{"compound": "VRhZn", "space_group": "P4/nmm", "system": "-2% biaxial strain in the (001) plane", "method": "PBEsol", "lowest optical phonon at the zone centre (negative if imaginary) [cm⁻¹]": 88.84}
{"compound": "Cu₃Al₂", "space_group": "I4/mmm", "method": "PBEsol", "density of states within about 0.2 eV of the Fermi level [states/eV per atom]": 0.246, "Drude plasma energy (mean over directions) [eV]": 7.296, "Drude plasma energy (in the basal plane) [eV]": 7.583, "Drude plasma energy (along c) [eV]": 6.686, "resistivity times mean free path, ρλ (mean over directions) [10⁻¹⁶ Ω m²]": 9.792, "resistivity times mean free path, ρλ (in the basal plane) [10⁻¹⁶ Ω m²]": 9.004}
{"compound": "TiCo4Ag3", "space_group": "I4/mmm", "method": "EAM (force field)", "volume [Å³/atom]": 14.4}
{"compound": "Ag₂GeSn", "space_group": "P4/mmm", "method": "r2SCAN+SOC", "volume [Å³/atom]": 19.8}
{"compound": "3R-WS₂", "space_group": "R3m", "method": "optB88-vdW", "computed band gap [eV]": 1.03, "experimental value": "optical gap 2.07 eV (3R)"}
{"compound": "Rb₂H₂SSe", "space_group": "Pm", "method": "SevenNet-l3i5 (machine-learned potential)", "volume [Å³/atom]": 28.9}
{"compound": "Ga₃AlN₂P₂", "space_group": "P3m1", "method": "r2SCAN", "energy of formation [eV/atom]": -0.39}
{"compound": "Al₂RuGa₃", "space_group": "R-3m", "method": "WC", "density of states within about 0.2 eV of the Fermi level [states/eV per atom]": 0.496}
{"compound": "ScIrCoGa", "space_group": "F-43m", "method": "WC", "volume [Å³/atom]": 14.0}
{"compound": "Na₂ThCl₆", "space_group": "P-31m", "method": "PET-OMat-S+D3(BJ) (machine-learned potential)", "volume [Å³/atom]": 28.2}
{"compound": "La₂W₄SiGe₃C₂", "space_group": "I4mm", "method": "PBEsol", "volume [Å³/atom]": 16.5}
{"compound": "Co₃AgC", "space_group": "Pm-3m", "method": "HSE06", "remark": "doubtful", "bulk modulus [GPa]": 168}
{"compound": "La₃Y₃Bi₃Te₂Se", "space_group": "Cm", "system": "at 4 GPa", "method": "PET-MAD-S 1.6 (machine-learned potential)", "volume [Å³/atom]": 29.9}
{"compound": "TlPbFCl₂", "space_group": "P2₁/m", "method": "mTASK", "computed band gap [eV]": 5.26}
{"compound": "CsInTe2", "space_group": "I-4m2", "method": "WC", "lowest optical phonon at the zone centre (negative if imaginary) [cm⁻¹]": 44.36}
{"compound": "Ni2AuSi", "space_group": "P4/mmm", "system": "on the lattice of Ni2AuGa", "method": "PBEsol", "mean Fermi velocity [10⁵ m/s]": 3.065, "Drude plasma energy (mean over directions) [eV]": 4.436, "Drude plasma energy (in the basal plane) [eV]": 4.636, "resistivity times mean free path, ρλ (mean over directions) [10⁻¹⁶ Ω m²]": 9.140}